First-principles data

crystal & space group & case & theory & result \\
\hline
(100) orthorhombic Sr6Zn5Al surface & #65 & 8.1 Å slab & PET-OMAD-S (machine-learned potential) & surface formation energy 0.49 J m⁻² \\
Ge9C & R3m & (11-20) surface, 3.9 Å film & HSE06 & theoretical energy band gap 0.88 eV \\